HSE06 on r2SCAN geometries predicts that an O atom (bonded to 3 Ga at 1.85 to 1.94 Å) in non-crystalline In–Ga–Zn oxide with [In]:[Ga]:[Zn] = 1:4:1 (sample 2, generated by quenching, no defect introduced) (remark: such values missed their lab check; a learned potential made the glass) has a quadrupole coupling C_Q of ¹⁷O of 5.80 MHz.
rev-vdW-DF2//r2SCAN+rVV10 gives ZrCl4 adsorbed on amorphous SiO2 with 4.1 F per nm² (non-dissociative adsorption, θ = 0.69 nm⁻²) (remark: not checked against measurements; one small patch, and a learned potential made the glass; the surface is metastable, as it has a lower form) an adsorption energy (negative if bound) of -0.47 eV.
LAK on r2SCAN geometries gives an O atom (bonded to 3 In and 1 Ga; 2.90 Å from the defect) at interstitial H (charge -1; as H on metal; nearest metals In at 1.9 Å, In at 2.2 Å, In at 2.5 Å, In at 2.6 Å and Zn at 3.2 Å) in amorphous In-Ga-Zn oxide (In:Ga:Zn = 4:1:1) (remark: such values missed their lab check; a learned potential made the glass; usually not the lowest form at this charge; includes a lasting rearrangement of the glass) a quadrupole coupling C_Q of ¹⁷O of -3.04 MHz.
RPBE//rev-vdW-DF2 predicts that CH3CH2CH(ads) → CH3CH2C(ads) + H(ads) on the Pt(111) surface (remark: the saddle has no imaginary mode on a rigid slab; the saddle is mainly another motion than the bond's breaking) has an activation barrier from the adsorbed reactant of 0.27 eV.
r2SCAN predicts that interstitial O in a stack of orthorhombic Hf0.5Zr0.5O2 between W(001) electrodes (1.6 Å from the electrode's outer plane at interface 2, 7.5×10¹³ per cm²) (remark: one site in one model; not checked against measurements) has a formation energy at the electrode's Fermi level (against O2 molecules) of -5.00 eV.
B2GP-PLYP-D3(BJ)//ωB97X-D3(BJ) gives the gas-phase ion-pair formation e⁻ + HfCp2 → HfCp⁺ + Cp⁻ + e⁻ (remark: not checked against measurements; a ground state's spin is unsure) a thermochemical threshold energy at 0 K of 8.87 eV.
scalar-relativistic r2SCAN predicts that the H–Bi pair (neutral atoms, isolated) (lowest-energy electronic solution found, vs. two non-interacting atoms) (remark: not checked against measurements) has an interaction energy (0.3 Å apart) of 568.6 eV, an interaction energy (0.35 Å apart) of 395.2 eV, an interaction energy (0.4 Å apart) of 281.6 eV and an interaction energy (0.45 Å apart) of 204.7 eV.
HSE06 gives hydrogen interstitial near the interface between monoclinic HfO2(001) and amorphous SiO2 (0.9 Å into the amorphous SiO2 from interface 1, bonded to 1 O at charge +1, bonded to 1 Si at charge -1, Fermi level at the VBM of monoclinic HfO2, against H2 molecules) (remark: one site in one model; the H stays a proton, with its electrons on the stack's own atoms; not checked against measurements) a formation energy (charge 0) of 2.23 eV.